Q: What does DFT-r2SCAN give for a Zn atom (bonded to 4 O; 2.27 Å from the defect) at interstitial H (charge -1; as H on metal; nearest metals In at 1.8 Å, Zn at 1.9 Å, Zn at 2.1 Å, Zn at 2.3 Å and In at 3.2 Å) in amorphous InGaZnO4 (cooled at 3 K/ps) (remark: not checked against measurements; a learned potential made the glass; usually not the lowest form at this charge; includes a lasting rearrangement of the glass; without the cell's charged background, about 0.2 eV higher per unit of positive charge; with the core hole its sign may differ)?
A: The initial-state Zn 1s binding-energy shift (relative to its element's mean in the defect-free film) is 0.00 eV and the initial-state Zn 1s binding-energy shift (relative to the same atom without the defect) is -0.13 eV.